Calculated properties

DFT (LDA) gives Ge2C3Si3 [P3m1] (remark: doubtful: it includes the strain energy of another functional's geometry) a formation energy referenced to the P3m1 phases of Ge5Si3 and C5Si3 of 77.64 meV/atom.